[DFT-LDA] Pt₃Ag₃Si₂ (Pmmm), cell parameters taken from Pd₃Pt₃Si₂: density of electronic states g(E) within roughly 0.2 eV on either side of the Fermi level = 0.437 states/eV per atom
[DFT (PBEsol)] ordered Si₀.₅Sn₀.₅ (Cm): density of electronic states g(E) within roughly 0.2 eV on either side of the Fermi level = 0.075 states/eV per atom
[DFT (PBEsol)] indium bismuthide (Fm3̄m): density of electronic states g(E) within roughly 0.2 eV on either side of the Fermi level = 0.632 states/eV per atom, mean Fermi speed = 11.15 10⁵ m/s
[DFT (PBEsol)] Pb2HfNbO6 (P4/mmm), -3% uniaxial strain along [100]: density of electronic states g(E) within roughly 0.2 eV on either side of the Fermi level = 0.340 states/eV per atom
[DFT-LDA] Co₃Mn₅N₂ (Pmm2), shear strain of +2.4% between the [010] and [100] directions (remark: doubtful): density of electronic states g(E) within roughly 0.2 eV on either side of the Fermi level = 0.812 states/eV per atom, spin polarization P close to the Fermi level = 30.17 %, highest spin moment of any atom = 2.612 μB, E_strained − E_unstrained = 2.248 meV per atom, shear stress component = 3.090 GPa
[DFT (PBEsol)] V₂Nb₃N₅ (I4/mmm), -0.5% biaxial strain parallel to (001): density of electronic states g(E) within roughly 0.2 eV on either side of the Fermi level = 0.664 states/eV per atom, spin polarization P close to the Fermi level = 19.41 %, highest spin moment of any atom = 0.727 μB, E_strained − E_unstrained = 1.116 meV per atom, half-trace of the in-plane stress tensor (compression negative) = -3.444 GPa
[r2SCAN meta-GGA] HfTa2Nb2C5 (Cm), +0.8% biaxial strain in the (001) plane: density of electronic states g(E) within roughly 0.2 eV on either side of the Fermi level = 0.304 states/eV per atom
[LDA (VWN)] Zn₃Zr (P6₃/mmc): density of electronic states g(E) within roughly 0.2 eV on either side of the Fermi level = 0.412 states/eV per atom
[TPSS] NiCoLa₂ (R3m), at 4 gigapascals: density of electronic states g(E) within roughly 0.2 eV on either side of the Fermi level = 1.157 states/eV per atom
[DFT (PBEsol)] AlGaNSb (Pmm2): density of electronic states g(E) within roughly 0.2 eV on either side of the Fermi level = 0.322 states/eV per atom, mean Fermi speed = 7.584 10⁵ m/s
[DFT (PBE)] NiCo₃Ru₄ (P4/mmm), cell parameters taken from Fe₄Co₃Ni: density of electronic states g(E) within roughly 0.2 eV on either side of the Fermi level = 1.526 states/eV per atom, spin polarization P close to the Fermi level = -45.50 %, highest spin moment of any atom = 1.438 μB
[DFT (PBE)] TiTa₂HfSi₄ (Pmmm), at 10 gigapascals: density of electronic states g(E) within roughly 0.2 eV on either side of the Fermi level = 0.457 states/eV per atom
[TPSS] rocksalt lanthanum antimonide (Fm3̄m), at 0.5 gigapascals: density of electronic states g(E) within roughly 0.2 eV on either side of the Fermi level = 0.146 states/eV per atom
[DFT (PBEsol)] B2 NbRu: density of electronic states g(E) within roughly 0.2 eV on either side of the Fermi level = 1.532 states/eV per atom, mean Fermi speed = 3.448 10⁵ m/s
[DFT-LDA] TiSSe, sheet, +1.2% biaxial strain in its plane: density of electronic states g(E) within roughly 0.2 eV on either side of the Fermi level = 0.255 states/eV per atom, E_strained − E_unstrained = 2.085 meV per atom, mean in-plane stress (σ_xx + σ_yy)/2 (negative in compression) = 0.975 N/m
[DFT (PBE)] TaLi₃Te₄ (Pm3̄m): density of electronic states g(E) within roughly 0.2 eV on either side of the Fermi level = 0.881 states/eV per atom
[LAK] Co₃Mo₃Ge₂Si (P6̄): density of electronic states g(E) within roughly 0.2 eV on either side of the Fermi level = 0.957 states/eV per atom
[AM05] VHI (P6₃/mmc): density of electronic states g(E) within roughly 0.2 eV on either side of the Fermi level = 1.243 states/eV per atom, spin polarization P close to the Fermi level = 100 %, highest spin moment of any atom = 2.761 μB
[DFT (PBEsol)] Sn₂In₂Cu (C2/c), +0.5% biaxial strain parallel to (100): density of electronic states g(E) within roughly 0.2 eV on either side of the Fermi level = 0.411 states/eV per atom, half-trace of the in-plane stress tensor (compression negative) = 0.526 GPa
[DFT-LDA] AlGaNP (Pmm2), -1% biaxial strain parallel to (001) (remark: doubtful): density of electronic states g(E) within roughly 0.2 eV on either side of the Fermi level = 0.060 states/eV per atom
[DFT-LDA] CuCoSi₂ (Pmc2₁): density of electronic states g(E) within roughly 0.2 eV on either side of the Fermi level = 0.303 states/eV per atom
[DFT-LDA] Al₂B₂N₃P (Pmm2): density of electronic states g(E) within roughly 0.2 eV on either side of the Fermi level = 0.185 states/eV per atom
[DFT (PBE)] copper(II) sulfide (P4₂/mmc), under uniaxial strain of +0.5% in the [110] direction: density of electronic states g(E) within roughly 0.2 eV on either side of the Fermi level = 0.398 states/eV per atom, mean Fermi speed = 6.138 10⁵ m/s, E_strained − E_unstrained = 0.004 meV per atom, uniaxial stress (tension positive) = 0.064 GPa
[DFT (PBE)] VWO₄ (Cmmm), +2% biaxial strain parallel to (001): density of electronic states g(E) within roughly 0.2 eV on either side of the Fermi level = 0.596 states/eV per atom, E_strained − E_unstrained = 12.28 meV per atom, half-trace of the in-plane stress tensor (compression negative) = 9.335 GPa